At the r2SCAN shifted to the HSE06 gap level, Cs3Rh2O4 (Cmcm) shows a na(589 nm) of 2.07, a real part of the refractive index for E ∥ b at 589 nm of 2.01 and a refractive index nc at 589 nm of 1.70. According to r2SCAN shifted to the HSE06 gap, lanthanum magnesium platinum oxide (La2MgPtO6) (R-3) has a refractive index perpendicular to the c axis at 589 nm of 2.25 and a refractive index nc at 589 nm of 2.19. According to r2SCAN+U shifted to the HSE06 gap, NiFeGaO4 (Imma) has a na(589 nm) of 2.12, a real part of the refractive index for E ∥ b at 589 nm of 2.25 and a refractive index nc at 589 nm of 2.18. At the r2SCAN+rVV10 shifted to the HSE06 gap level, C12H7BrN2O2S (P-1) shows a refractive index at 589 nm in a direction 17° from the a axis of 1.77, a n at 589 nm along the indicatrix axis 22° from the crystallographic c axis of 1.92 and a refractive index at 589 nm in a direction 47° from the b axis of 2.07. According to r2SCAN shifted to the HSE06 gap + spin-orbit coupling, tetragonal CsPb2Cl5 (I4/mcm) has a refractive index perpendicular to the c axis at 589 nm of 2.14 and a refractive index nc at 589 nm of 2.06. According to r2SCAN shifted to the HSE06 gap, lithium strontium ruthenium fluoride (LiSrRuF6) (P312) has a refractive index perpendicular to the c axis at 589 nm of 1.53 and a refractive index nc at 589 nm of 1.52. According to r2SCAN shifted to the HSE06 gap, Ca2PbHfO6 (P21/c) has a principal refractive index at 589 nm (axis nearly normal to the ab plane) of 2.09, a refractive index at 589 nm in a direction 6° from the a axis of 2.10 and a real part of the refractive index for E ∥ b at 589 nm of 2.11. According to r2SCAN shifted to the HSE06 gap, CeKON (R3m) has a refractive index perpendicular to the c axis at 589 nm of 2.51 and a refractive index nc at 589 nm of 2.08. According to r2SCAN+rVV10 shifted to the HSE06 gap, In2SnSe4 (P-42m) has a refractive index perpendicular to the c axis at 589 nm of 3.05 and a refractive index nc at 589 nm of 4.40. According to r2SCAN+rVV10 shifted to the HSE06 gap, Ba3GeO (Pnma) has a na(589 nm) of 3.12, a real part of the refractive index for E ∥ b at 589 nm of 3.19 and a refractive index nc at 589 nm of 3.21. At the r2SCAN+U shifted to the HSE06 gap level, CrMgP2O7 (P-1) shows a n at 589 nm along the indicatrix axis 17° from the crystallographic c axis of 1.63, a refractive index at 589 nm in a direction 42° from the a axis of 1.65 and a refractive index at 589 nm in a direction 48° from the a axis of 1.66. According to r2SCAN+U+rVV10 shifted to the HSE06 gap, lead manganese vanadium chloride (PbMnVCl6) (P-31c) has a refractive index perpendicular to the c axis at 589 nm of 1.99 and a refractive index nc at 589 nm of 2.00. At the r2SCAN+rVV10 shifted to the HSE06 gap level, potassium calcium thulium bromide (KCaTmBr6) (P-31c) shows a refractive index perpendicular to the c axis at 589 nm of 1.77 and a refractive index nc at 589 nm of 1.76. At the r2SCAN shifted to the HSE06 gap level, HfKS2F (P2_1/m) shows a refractive index n for 589 nm light polarised nearly normal to the b–c plane of 1.98, a n at 589 nm along the indicatrix axis 7° from the crystallographic c axis of 2.22 and a real part of the refractive index for E ∥ b at 589 nm of 2.55. At the r2SCAN+U+rVV10 shifted to the HSE06 gap level, V3As2O9 (P4bm) shows a refractive index perpendicular to the c axis at 589 nm of 2.08 and a refractive index nc at 589 nm of 2.27. At the r2SCAN shifted to the HSE06 gap level, calcium yttrium copper sulfide (CaYCuS3) (Pnma) shows a na(589 nm) of 2.63, a real part of the refractive index for E ∥ b at 589 nm of 2.64 and a refractive index nc at 589 nm of 2.58.